Computed values

hexagonal gallium nitride, complex formed by a substitutional As impurity at the N site and a substitutional Ca impurity at the Ga site, charge 0, spin 1/2, about C3v symmetry, nucleus: Ga with 4 N at 1.96 to 1.97 Å, 3.12 Å from the atom with the most spin / DFT-HSE06 (remark: the isotropic part lacks core polarization) / ⁶⁹Ga A-tensor eigenvalue of least magnitude: -12.1 MHz / middle principal value of A(⁶⁹Ga) by magnitude: -13.2 MHz / principal value of A(⁶⁹Ga) with the greatest magnitude: -13.2 MHz